Computed values

m-zirconia, Ga_Zr–V_O complex, charge +2, spin 1/2, on the O site with 3 Zr at a mean 2.09 Å, about C1 symmetry, nucleus: Zr with 7 O at 2.04 to 2.28 Å, 4.7 Å from the atom with the most spin by DD-PBE0 on HSE06 geometries (remark: the isotropic part is numerically unsure by about 3 MHz; the isotropic part lacks core polarization) => isotropic ⁹¹Zr hyperfine coupling a -3.10 MHz
HfZrO4 (Pc), F on O's site next to Y on Hf's site, polar orthorhombic phase, Hf and Zr in alternate (001) planes, charge -1, spin 1/2, on the O site with 1 Hf and 2 Zr at a mean 2.11 Å, about C1 symmetry, nucleus: Zr with 7 O at 2.07 to 2.21 Å, 3.31 Å from the atom with the most spin by DD-PBE0 on HSE06 geometries (remark: hardly checked against measurements for such a metal; this charge is never the stable one; much of the isotropic part may be the PAW potential's error; the isotropic part is numerically unsure by about 3 MHz; the orbital term is left out, and may be large; the isotropic part lacks core polarization) => isotropic ⁹¹Zr hyperfine coupling a 21.1 MHz
zircon-type ZrSiO4, point defect N_O, charge +2, spin 1/2, about C1 symmetry, nucleus: Zr with 8 O at 2.04 to 2.53 Å, 3.43 Å from the atom with the most spin by DD-PBE0 on HSE06 geometries (remark: a lower, rearranged state exists; the isotropic part is numerically unsure by about 3 MHz; the isotropic part lacks core polarization) => isotropic ⁹¹Zr hyperfine coupling a -3.51 MHz